Simulation summary

We ran PBEsol+DMFT on MnNi₁₀ (No. 12) (+1.2% uniaxial strain parallel to [010]) and found that its largest lasting moment of a d shell in the paramagnet is 3.382 μB and its largest instantaneous moment of a d shell is 3.580 μB.
When Ag₂O (No. 62) is calculated with optB88-vdW, the computed band gap is 0.00 eV. Measurements on Ag2O (Pn-3m) find a band gap of 1.2 eV (300 K).
We ran HSE06+D3 on C₈H₂₀Cu₂I₂N₄S₄ (No. 2) and found that its computed band gap is 3.31 eV.
We ran HSE06 on SrMg2Sb2O8 (R-3) and found that its computed band gap is 3.74 eV.
When ordered BeSn₀.₅Ge₀.₅As₂ (No. 82) is calculated with SCAN, the computed smallest direct gap is 1.177 eV.
We ran TASK on CrO (P42/mmc) (-2.4% biaxial strain in the (001) plane) and found that its hole mass (harmonic mean over directions) is 2.624 m_e and its largest spin moment on one atom is 3.527 μB.
We ran HSE06 on ordered CuBS₁.₅Se₀.₅ (No. 7) (-1.5% uniaxial strain parallel to [100]) and found that its computed smallest direct gap is 2.494 eV and its median energy of the optical transitions is 6.671 eV.
We ran HSE06 on Nb₆AgPd₃ (No. 38) and found that its volume is 16.9 Å³ per atom.
We ran PBEsol+U on a 2D sheet of NpSO₅ and found that its net moment is 0.14 μB per atom.
We ran MACE-MPA-0 (machine-learned potential) on PbBeSTe (R3m) (at 0.5 GPa) and found that its volume is 24.3 Å³ per atom.
We ran GGA-PBEsol on Nb₄VCo₅ (No. 123) and found that its density of states within about 0.2 eV of the Fermi level is 1.094 states/eV per atom.
We ran GGA-PBEsol on FeRhPd₂ (No. 123) and found that its energy of formation is -0.01 eV per atom.
When MgNiGe₂ (No. 63) is calculated with GGA-PBEsol, the volume is 16.3 Å³ per atom.
When Zr2Cr2CN3 (Imm2) (no spin) is calculated with GGA-PBEsol, the volume is 10.3 Å³ per atom.
We ran LDA on BaMgAu₂As₂ (No. 164) (remark: doubtful: it includes the strain energy of another functional's geometry) and found that its energy of formation is -0.66 eV per atom.
We ran evGW0@r²SCAN on BaLi₂GeSSe₃ (No. 1) and found that its computed band gap is 3.30 eV.
We ran MACE-MPA-0 (machine-learned potential) on SnPb₃Se₂Te₂ (No. 65) and found that its energy of formation is -0.44 eV per atom.
We ran HSE06 on AuIn2 (Fm-3m) (-0.75% uniaxial strain along [111]) and found that its computed band gap is 0.00 eV. Measurements on unstrained AuIn2 (Fm-3m) find a band gap of 0 eV (a metal, no gap).
When Hf₂PdPtGe₂ (No. 26) is calculated with GGA-PBEsol, the energy of formation is -0.94 eV per atom.
When HfNb₂MoC₄ (No. 12) is calculated with r²SCAN, the lattice constant a is 10.50 Å, the lattice constant b is 3.166 Å, the lattice constant c is 5.513 Å, the density is 9.354 g/cm³, the mean distance to the nearest neighbour is 2.214 Å and the β of the conventional cell is 100.0 °.
When Co₄Pd₃Mn₂ (No. 12) is calculated with GGA-PBEsol, the density is 9.765 g/cm³, the mean distance to the nearest neighbour is 2.498 Å, the lattice constant a is 11.22 Å, the lattice constant b is 3.613 Å, the lattice constant c is 5.892 Å and the β of the conventional cell is 108.7 °.
We ran GGA-PBEsol on Re₅Ga (No. 65) and found that its density of states within about 0.2 eV of the Fermi level is 0.955 states/eV per atom, its shear modulus (Hill average) is 78.52 GPa, its Young's modulus (Hill average) is 217.9 GPa, its Poisson's ratio (Hill average) is 0.387, its longitudinal speed of sound in a polycrystal is 4.731 km/s and its transverse speed of sound in a polycrystal is 2.029 km/s.
We ran r²SCAN on SrNiZnSi (No. 160) and found that its volume is 19.9 Å³ per atom.
We ran PET-OMat-S (machine-learned potential) on ordered Ta₀.₄Nb₀.₆ (No. 139) and found that its volume is 18.3 Å³ per atom.
We ran mTASK on C₁₄H₂₀MnN₂S₁₀ (No. 2) and found that its net moment is 0.11 μB per atom.
We ran GGA-PBEsol on Pd₉CuSn₂ (No. 123) (+2% strain along the [110] axis, no transverse cell relaxation) and found that its density of states within about 0.4 eV of the Fermi level is 0.812 states/eV per atom, its energy relative to the unstrained cell is 4.380 meV/atom and its uniaxial stress, positive in tension is 4.631 GPa.
We ran GGA-PBEsol on Rb₄CuAu₃O₈ (No. 8) (pressurized to 2 GPa) and found that its mean electron mass is 2.12 electron masses.
We ran PET-OMAD-S (machine-learned potential) on InB₃N₄ (No. 160) and found that its volume is 7.9 Å³ per atom.
We ran r²SCAN on BaAl₂B₂O₇ (No. 63) and found that its mean electron mass is 0.46 electron masses.
When VRhCoNi (No. 47) (using the VRhCoPt cell parameters) is calculated with MS-PBEl (remark: doubtful), the density of states within about 0.2 eV of the Fermi level is 0.539 states/eV per atom, the mean Fermi velocity is 3.245 10⁵ m/s, the spin polarisation near the Fermi level is -80.50 % and the largest spin moment on one atom is 1.706 μB.
When CsInBr₃ (No. 148) is calculated with SevenNet-l3i5 (machine-learned potential), the energy of formation is -1.33 eV per atom.
When ordered Cd₀.₂₅Zn₀.₇₅S₀.₅Se₀.₅ (No. 25) is calculated with HSE06, the energy of formation is -0.87 eV per atom.